Formula; Symmetry; Case; Functional; Result
MoS₄ (molybdenum tetrasulfide); Cccm, No. 66; -; r²SCAN+rVV10; "density 3.60 g/cm³; energy above competing phases 263 meV/atom; cohesive energy 3.99 eV/atom; states at Fermi level 0.55 per eV per atom"
Sc2MgB6; R-3m; -; DFT (r2SCAN); "shear modulus 176 GPa; Young's modulus 399 GPa"
Ga₆W₇P₆O₂₄Te₁₄; P3, No. 143; -; HSE06+D3; computed band gap 1.73 eV
CdZnP4; C2221; (110) surface; DFT (r2SCAN); surface energy 0.53 J/m²